Within DD-r²SCANH, Br4CsInRb2 (space group P2/m, #10) (+3.6% [010] uniaxial strain) is found to have a computed band gap of 5.31 eV. Cu2ZnPbS2Se2 (space group Fmm2) was studied in optB88-vdW, where its bulk modulus equals 55 GPa. CoMnNi4 (space group Pmm2, #25) was studied in PBEsol+SOC, where its density of states within about 0.2 eV of the Fermi level equals 1.375 states/eV per atom, its largest spin moment on one atom equals 3.099 μB and its largest orbital moment on one atom, in size equals 0.086 μB. Within PBEsol, In2Se4Sr (space group I422, #97) is found to have a formation energy of -0.95 eV per atom. Au2In2SbSn (space group R3m, #160) was studied in PBEsol, where its volume equals 24.3 Å³ per atom. Within r²SCAN+rVV10, GeSi2Ti2V (space group Cmmm, #65) is found to have a density of states within about 0.2 eV of the Fermi level of 0.551 states/eV per atom. Ca2MgO4Sr (space group Cmmm, #65) was studied in PBEsol, where its electron effective mass equals 0.59 electron masses. magnesium selenide (space group Cmc2_1, #36) was studied in PBEsol, where its shear modulus (Hill average) equals 14.60 GPa, its Young's modulus (Hill average) equals 39.76 GPa, its highest zone-centre vibration of the computed cell equals 311.0 cm⁻¹, its Poisson's ratio (Hill average) equals 0.362, its longitudinal speed of sound in a polycrystal equals 4.535 km/s and its transverse speed of sound in a polycrystal equals 2.110 km/s. Within HSE06, Hg3SnTe5Zn (space group R3m, #160) is found to have a volume of 36.0 Å³ per atom. Ca2N2Cl (space group C2/c) was studied in r2SCAN (remark: without LO-TO splitting), where its highest zone-center phonon equals 1284 cm⁻¹. Within r²SCAN+rVV10+SOC, tin ditelluride (space group P6_3/mmc, #194) is found to have a volume of 31.1 Å³ per atom. ordered In0.4Al0.6P (space group R3m, #160) was studied in PBEsol, where its formation energy equals -0.41 eV per atom. ordered CaCuAs0.5Sb0.5 (space group P-6m2, #187) ((10-10) biaxial strain, ε = +2.4%) was studied in MS-PBEl, where its density of states within about 0.2 eV of the Fermi level equals 0.188 states/eV per atom, its energy relative to the unstrained cell equals 7.057 meV/atom and its mean in-plane stress, positive in tension equals 2.568 GPa. In2PSb (space group C2/m) was studied in PBEsol, where its volume equals 23.8 Å³ per atom. Within PET-OMAD-S (machine-learned potential), Mo2NiPtTi8 (space group I4/mmm, #139) ((100) biaxial strain, ε = +1.5%) is found to have an energy relative to the unstrained cell of 3.714 meV/atom and a mean in-plane stress, positive in tension of 2.536 GPa. Within r²SCAN+rVV10, PdPt2Rh (space group P4/mmm, #123) is found to have a volume of 14.6 Å³ per atom. Within PBEsol, N4TaW3 (space group Cmm2, #35) is found to have a density of states within about 0.2 eV of the Fermi level of 0.444 states/eV per atom, a shear modulus (Hill average) of 193.9 GPa, a Young's modulus (Hill average) of 499.8 GPa, a Poisson's ratio (Hill average) of 0.289, a longitudinal speed of sound in a polycrystal of 6.376 km/s and a transverse speed of sound in a polycrystal of 3.475 km/s. CoInIrTi (space group F-43m, #216) was studied in SevenNet-l3i5 (machine-learned potential), where its formation energy equals -0.44 eV per atom. Ge2La2Se (space group R-3m, #166) (under 4 GPa pressure) was studied in PBEsol, where its lowest optical phonon at the zone centre (negative if imaginary) equals 105.8 cm⁻¹. ordered InP0.8Sb0.2 (space group Cm, #8) ([100] axis strained by +3%, remaining dimensions unchanged) was studied in PBEsol, where its energy relative to the unstrained cell equals 8.008 meV/atom and its uniaxial stress, positive in tension equals 3.126 GPa. Ga3Al2BAs6 (space group P3m1) (+0.8% biaxial strain in the (0001) plane) was studied in PET-OMAD-S (machine-learned potential) (remark: without LO-TO splitting), where its highest zone-center phonon equals 619 cm⁻¹. RbSrMg4 (space group F-43m) was studied in r2SCAN, where its formation energy equals 0.08 eV per atom. HgRb4Sb2 (space group R-3m, #166) was studied in DD-r²SCANH, where its computed smallest direct gap equals 1.893 eV. Within r2SCAN, ordered Hf1.5Zr0.5CN (space group Pmm2, #25) is found to have an electron-phonon coupling constant λ of 0.369 and an electrons' mean free path at 300 K of 11.48 nm. F6InNaTl2 (space group I4/m, #87) was studied in LDA (remark: without LO-TO splitting), where its highest zone-center phonon equals 512 cm⁻¹. Au4CaP2 (space group R-3m, #166) was studied in HSE12, where its density of states within about 0.2 eV of the Fermi level equals 0.091 states/eV per atom. Within r2SCAN, Ag2Cu2Zn (space group I4/mmm, #139) (lattice parameters set to Pd2Ag2Zn values) is found to have a density of states within about 0.2 eV of the Fermi level of 0.290 states/eV per atom. Within r2SCAN, CdLiNaS2Se2Si (space group P1, #1) is found to have a formation energy of -1.00 eV per atom. Ir4SrY (space group F-43m, #216) (lattice parameters set to CaYIr4 values) was studied in N12-SX, where its density of states within about 0.2 eV of the Fermi level equals 0.623 states/eV per atom. Within r²SCAN+D4, K4Rb2Au4BrCl (space group I-4m2) (remark: doubtful) is found to have a mean electronic relative permittivity of 4.574 and a long-wavelength refractive index (mean over directions) of 2.139. Within r2SCAN, Rh5Ta3 (space group Cmmm, #65) is found to have a density of states within about 0.2 eV of the Fermi level of 0.713 states/eV per atom. ordered PbCdS1.5Te0.5 (space group Pm, #6) was studied in r2SCAN, where its electron effective mass equals 0.30 electron masses.